Calculated properties

optB86b-vdW predicts that CdCu2SSeSiTe2 (Cm, no. 8) (remark: doubtful: it includes the strain energy of another functional's geometry) has an E_mix (ref. Cu2CdSiSTe3 and Cu2CdSiSSe3, both Cm) of 15.95 meV/atom.

TPSS predicts that CdCu2SSe2SiTe (Cm, no. 8) (remark: doubtful: it includes the strain energy of another functional's geometry) has an E_mix (ref. Cu2CdSiSTe3 and Cu2CdSiSSe3, both Cm) of 4.730 meV/atom.